Calculated properties

| Compound | Space group | Method | Combined compliance S11 + S12 (0 K) [1/TPa] | 0 K compliance matrix element S13 [1/TPa] | 0 K compliance matrix element S33 [1/TPa] |
|---|---|---|---|---|---|
| wurtzite indium antimonide | - | r2SCAN+rVV10 | 10.2 | -2.64 | 12.4 |
| BaZn2Si2 | I4/mmm | DFT (r2SCAN) | 8.04 | -2.85 | 10.5 |